Computed values

* Ru (P63/mmc, No. 194), Ar–vacancy complex, Ar in 12-fold Ru coordination: PBEsol on rescaled r2SCAN geometries (remark: not checked against measurements; the small cell strains the interstitial, raising its energy) binding energy of interstitial Ar to the vacancy (positive if they attract, without zero-point energy) 8.18 eV, binding energy of interstitial Ar to the vacancy (positive if they attract, with zero-point energy from r2SCAN) 8.23 eV
* Ta2N (P-31m, No. 162), argon trapped by the tantalum vacancy, Ar adjacent to 4 N and 5 Ta: DFT (r2SCAN) (remark: not checked against measurements; the lowest interstitial has a host atom off its site, which may take a high barrier to reach; in the undisturbed crystal it would dissolve less, bind to vacancies more strongly and perhaps move faster) binding energy of interstitial Ar to the vacancy (positive if they attract, without zero-point energy) 6.38 eV, binding energy of interstitial Ar to the vacancy (positive if they attract, with zero-point energy) 6.38 eV
* TaN (P-6m2, No. 187), argon trapped by the tantalum vacancy, Ar adjacent to 6 N and 8 Ta: r2SCAN+rVV10 on rescaled r2SCAN geometries (remark: not checked against measurements; the small cell strains the interstitial, raising its energy; a lower, broken-up form of the interstitial isn't counted) binding energy of interstitial Ar to the vacancy (positive if they attract, without zero-point energy) 10.37 eV, binding energy of interstitial Ar to the vacancy (positive if they attract, with zero-point energy from r2SCAN) 10.39 eV
* AuAl2 (Fm-3m, No. 225), argon trapped by the aluminum vacancy, Ar adjacent to 4 Au and 6 Al: RPBE on rescaled r2SCAN geometries (remark: not checked against measurements) binding energy of interstitial Ar to the vacancy (positive if they attract, without zero-point energy) 2.41 eV, binding energy of interstitial Ar to the vacancy (positive if they attract, with zero-point energy from r2SCAN) 2.42 eV